tetragonal Cd3SSe2 (No. 119); Stillinger-Weber (force field); lowest optical phonon at the zone centre (negative if imaginary) 87.55 cm⁻¹
tetragonal TaSiC2 (No. 115); MACE-MPA-0 (machine-learned potential); lowest optical phonon at the zone centre (negative if imaginary) 173.4 cm⁻¹
trigonal cadmium zinc telluride (CdZnTe2) (No. 156), pressurized to 1.5 GPa; bond-order (force field); lowest optical phonon at the zone centre (negative if imaginary) 62.08 cm⁻¹
tetragonal cadmium zinc oxide (CdZnO2) (No. 115), [100] axis strained uniaxially by -0.75%; PET-MAD-S 1.6 (machine-learned potential); lowest optical phonon at the zone centre (negative if imaginary) 99.54 cm⁻¹
rhombohedral LaAlO3 (No. 167), (0001)-plane biaxial strain: +3%; PET-OMat-S+D3(BJ) (machine-learned potential); lowest optical phonon at the zone centre (negative if imaginary) 76.37 cm⁻¹
fluorite-type CoSi2, (001)-plane biaxial strain: +1.2%; DFT-PBE; lowest optical phonon at the zone centre (negative if imaginary) 310.0 cm⁻¹
NbWMo2S8 (Imm2); GFN1-xTB (tight binding) (remark: doubtful: it relaxed to a cell whose proportions differ from the given one's by over 8%); lowest optical phonon at the zone centre (negative if imaginary) 19.67 cm⁻¹
InAlO3 (P63/mmc), -0.5% biaxial strain in the (0001) plane; DFT-PBEsol; lowest optical phonon at the zone centre (negative if imaginary) 90.82 cm⁻¹; mean electronic relative permittivity 3.940; long-wavelength refractive index (mean over directions) 1.985; birefringence (extraordinary less ordinary index) -0.051
tetragonal In2PAs (No. 115); SCAN (remark: doubtful: the result may have an error that comes from the set-up or the analysis); lowest optical phonon at the zone centre (negative if imaginary) 88.58 cm⁻¹
Zn2SeTe (P3m1); DFT (LDA); lowest optical phonon at the zone centre (negative if imaginary) 45.15 cm⁻¹
BaGa2H2 (P-3m1), -1.5% uniaxial strain along [0001]; DFT-r2SCAN; lowest optical phonon at the zone centre (negative if imaginary) 101.5 cm⁻¹
tetragonal scandium niobium oxide (ScNbO4) (No. 115); DFT-PBEsol; lowest optical phonon at the zone centre (negative if imaginary) -142.5 cm⁻¹
tetragonal Mg2SSe (No. 123); DFT-PBEsol; lowest optical phonon at the zone centre (negative if imaginary) 92.07 cm⁻¹
Zr2Nb2Si3Ge (Pm); PET-MAD-S 1.6 (machine-learned potential); lowest optical phonon at the zone centre (negative if imaginary) 125.7 cm⁻¹
cubic tin silicide (Sn3Si5) (No. 215); DFT-PBEsol; lowest optical phonon at the zone centre (negative if imaginary) 64.65 cm⁻¹
A15 Ti3Ir, [111] axis strained uniaxially by -2.4%; PET-MAD-S 1.6 (machine-learned potential); lowest optical phonon at the zone centre (negative if imaginary) 120.7 cm⁻¹
hexagonal Ga3NSe3 (No. 189); PET-OMat-S+D3(BJ) (machine-learned potential); lowest optical phonon at the zone centre (negative if imaginary) 16.12 cm⁻¹
hexagonal B2NP (No. 187), pressurized to 2 GPa; GFN1-xTB (tight binding); lowest optical phonon at the zone centre (negative if imaginary) -482.4 cm⁻¹
monoclinic GeSi5 (No. 10); DFT-PBEsol; lowest optical phonon at the zone centre (negative if imaginary) 78.07 cm⁻¹
rhombohedral strontium titanium oxide (SrTiO3) (No. 160); DFT-PBE; lowest optical phonon at the zone centre (negative if imaginary) 120.2 cm⁻¹
orthorhombic Li2SiO3 (No. 36); DFT (LDA); lowest optical phonon at the zone centre (negative if imaginary) 206.9 cm⁻¹; mean electronic relative permittivity 2.742; long-wavelength refractive index (mean over directions) 1.656 [expt.: refractive index = 1.591 (single crystal, at 589 nm, in the basal plane)]
cubic intermetallic Pd2AgRu (No. 225); DFT-PBEsol; lowest optical phonon at the zone centre (negative if imaginary) 138.4 cm⁻¹
SnO2 (P42/mnm), on the lattice of TiO2; DFT-PBEsol; lowest optical phonon at the zone centre (negative if imaginary) -176.4 cm⁻¹; mean electronic relative permittivity 3.823; long-wavelength refractive index (mean over directions) 1.955; birefringence (extraordinary less ordinary index) 0.048 [expt.: unstrained SnO2 (P42/mnm): electronic permittivity = 4.1 (approximate value); unstrained SnO2 (cassiterite, P42/mnm): size of the birefringence = 0.096 (at 589 nm, mean value, natural mineral); unstrained SnO2 (tetragonal, P42/mnm): refractive index = 1.997 (293 K)]
hexagonal zirconium tantalum aluminum carbide (ZrTa8AlC6) (No. 187); MACE-MPA-0 (machine-learned potential); lowest optical phonon at the zone centre (negative if imaginary) 27.50 cm⁻¹